Calculated properties

## In<sub>2</sub>PAs (space group P3m1, #156)
DFT-PBEsol results
remark: doubtful: the gap is so narrow that the bands may be crossed or inverted
calculated smallest direct gap: 0.036 eV